Computed values

Within rev-vdW-DF2, a 4-atom In cluster on Si(111), with one CH3 on each top Si atom (lowest form found, unreacted with the surface) (remark: the same calculation in r2SCAN+rVV10 missed its lab check) is found to have an average adatom–adatom binding energy per atom of the cluster, isolated-adatom reference (positive = attractive) of 1.10 eV, a binding energy of one atom to the rest of the adsorbed cluster, relative to an isolated adatom (positive if bound) of 1.82 eV, an energy released per atom on forming the adsorbed cluster from free gas-phase atoms (positive if exothermic) of 1.35 eV and an E_frag (2 + 2 atoms, fragments adsorbed) of 1.93 eV.